Computed values

formula  symmetry  system  functional  conductivity effective mass of holes from the HSE06 band structure [m₀]
AgMg2AlTe4  I-42m  carriers: holes  a thermal average over PBEsol's bands (fitted to HSE06's, with spin-orbit coupling)  0.809
ordered Ge0.5Si0.5C  #26  carriers: holes  a thermal average over PBEsol's bands (fitted to HSE06's, with spin-orbit coupling)  0.810